- amorphous InGaZnO4, O atom (neighbours Zn at 1.95 Å (which has 5 O), In at 2.07 Å (5 O), In at 2.08 Å (6 O)), defect-free, quenched sample 7, 1 eV broadening, energy scale calibrated to ZnO's measured peak: LAK with a full core hole on r2SCAN geometries (remark: such values missed their lab check; a learned potential made the glass) O K-edge XANES peak energy (peak 5 of 5) 546.9 eV
- amorphous In-Ga-Zn-O (In:Ga:Zn = 3:1:2), O atom (neighbours Zn at 1.83 Å (which has 3 O), In at 2.09 Å (5 O), In at 2.11 Å (6 O); 2.98 Å from the defect) at an O vacancy (charge +2; the missing O was bonded to 2 In and 2 Zn; nearest metals Zn at 1.9 Å, In at 2.2 Å, In at 2.3 Å, Zn at 2.5 Å and In at 3.6 Å), convolved with a 1 eV broadening function, energies calibrated on the observed peak of ZnO: LAK with a full core hole on r2SCAN geometries (remark: such values missed their lab check; a learned potential made the glass) O K-edge XANES peak energy (peak 5 of 5) 546.2 eV